Computed values

Task: estimate the DFT-r2SCAN result for a sheet of Ge2Sc2S5.
Answer: ionization potential 6.16 eV

Task: estimate the DFT (LDA) result for a freestanding sheet of SnCdSSe (+1.6% biaxial strain in its plane) (remark: doubtful).
Answer: ionization potential 4.86 eV

Task: estimate the DFT-PBEsol result for a freestanding sheet of WSSe (-1.6% biaxial strain in its plane) (remark: doubtful).
Answer: ionization potential 5.73 eV

Task: estimate the DFT-PBEsol result for a freestanding sheet of SnSSe (remark: doubtful).
Answer: ionization potential 6.31 eV

Q: What does DFT-PBEsol give for a freestanding sheet of MnNiCl4 (on the lattice of CdNiCl4)?
A: The ionization potential is 6.17 eV.

Q: What does DFT-PBE give for a sheet of GeSe (+2% uniaxial strain in its plane, at right angles to a shortest lattice vector)?
A: The ionization potential is 4.23 eV.

Q: What does DFT-PBE give for a freestanding sheet of boron nitride (BN)?
A: The ionization potential is 5.82 eV.

Q: What does DFT (LDA) give for a sheet of MoS2 (-0.5% uniaxial strain along a shortest lattice vector)?
A: The ionization potential is 6.03 eV.